DFT results

| formula | symmetry | case | theory | frequency of the lowest Γ-point optical mode (negative values denote imaginary frequencies) [cm⁻¹] |
|---|---|---|---|---|
| tetragonal Ta5V | P4/mmm | [110] axis strained uniaxially by +3% | HISS | -28.10 |